Calculated properties

According to r2SCAN+U, MgFe2O9As2 [#62] has an elastic shear modulus of 38 GPa and an elastic modulus of 97 GPa.